## individual Mo adatom on the (2×1) reconstruction of Si(100) with all dimer atoms singly H-terminated
HSE06//r2SCAN+rVV10 results
remark: the same calculation in r2SCAN+rVV10 missed its lab check on barriers; the adatom is metastable, as it's lower once it enters or rearranges the surface; it may sink or react before it hops; it lies within the top layers, so is no ordinary adatom; it has partly or wholly broken a bond of the surface; assumes that the spin changes freely along the path
hopping diffusion barrier in the second easiest direction: 1.117 eV